Simulation summary

O5 Sr3 Zr1 (space group Pmc21, #26) was studied in DFT (r2SCAN), where its calculated smallest direct gap equals 3.66 eV.
Within DFT (r2SCAN), Co1 Mn1 Na1 Rb1 Se3 (space group C2/c, #15) is found to have a calculated smallest direct gap of 0.98 eV.
CuZrO3 (space group P21/m) was studied in DFT (r2SCAN), where its crystallographic density Dx equals 6.02 g/cm³, its energy above the convex hull of competing phases equals 145 meV per atom and its E_coh per atom equals 6.03 eV atom⁻¹.
Ca3 La1 Nb3 O12 Zr1 (space group Pc, #7) was studied in DFT (r2SCAN), where its mean atomic volume equals 12.8 A^3/atom.
BaHg2(AsO4)2 (space group P-1) was studied in DFT (r2SCAN), where its mean atomic volume equals 16.5 A^3/atom.
Within r²SCAN+U, F6 Fe1 Mo1 (space group R-3, #148) is found to have a calculated smallest direct gap of 1.90 eV.
WNi3 (space group Cm) was studied in DFT (r2SCAN), where its mean atomic volume equals 11.6 A^3/atom.
Within DFT (r2SCAN), Ge3 Mn5 Nb4 (space group C2/m, #12) is found to have a max. atomic moment of 2.85 μB, a net magnetization of 0.00 T, a magnitude of the spin polarisation P at the Fermi energy of 0.00 % and a lowest energy among non-FM spin configurations, referenced to FM of -97 meV per magnetic atom.
Cu1 La2 Ni1 O5 (space group C2/c, #15) was studied in r²SCAN+U, where its ΔEf equals -2.52 eV atom⁻¹.
Co1 S6 Ti1 W2 (space group P-6m2, #187) was studied in r²SCAN+rVV10 (remark: the magnetic order is undecided), where its max. atomic moment equals 1.98 μB, its net magnetization equals 0.00 T, its magnitude of the spin polarisation P at the Fermi energy equals 0.00 % and its lowest energy among non-FM spin configurations, referenced to FM equals -56 meV per magnetic atom.
Mo1 O7 Sn2 (space group P1, #1) was studied in r²SCAN+rVV10, where its ΔEf equals -1.99 eV atom⁻¹.
N1 O13 P3 Zr2 (space group Cc, #9) was studied in DFT (r2SCAN), where its total magnetic moment per atom equals 0.00 μB per atom.